Simulation summary

crystal, space group, functional, remark, total magnetic moment per atom [μB per atom]
CrSb2W, "P-6m2, #187", rSCAN, not the ground state; doubtful: it relaxed to a cell whose proportions differ from the given one's by over 8%, 0.99